DFT results

Y₃Si₅ON₉ [Pbcm, #57], wavelength: 248, thickness: 2000, diameter: 50, bias: 3, gap: HSE06, bands: semilocal by HSE06, with r2SCAN's spin-orbit correction → computed energy gap of the photodiode's absorbing layer 3.82 eV
LaMnSbO₆ [P-31c, #163] by DFT-r2SCAN → modulus of rigidity (G) 61 GPa, Young's modulus E 162 GPa
Zr₂Co₂In(201) slab [P4/mbm, #127] by DFT-r2SCAN → work function Φ 4.0 eV
MgZr₄N₅(001) slab [I4/m, #87] by DFT-r2SCAN → surface energy per unit area 1.6 J/m^2